Compound & Symmetry & Case & Method & Mean distance to the nearest neighbour [Å] & Distance between the film's outermost nuclei [Å] & Shortest distance between two atoms [Å] \\
\hline
Mg2AuAg (110) surface & No. 225 & 18.5 Å film & r2SCAN meta-GGA & 2.813 & 16.40 & 2.732 \\
Fe5CoNi4 (101) surface & No. 83 & 8.9 Å film & r2SCAN meta-GGA & 2.408 & 7.989 & 2.356 \\
CaB2C2 (100) surface & No. 140 & 8.0 Å film & HSE06 hybrid DFT & 1.687 & 6.954 & 1.409 \\
CaPdZn2Ge (100) surface & No. 44 & 6.2 Å film & r2SCAN meta-GGA & 2.572 & 4.753 & 2.384 \\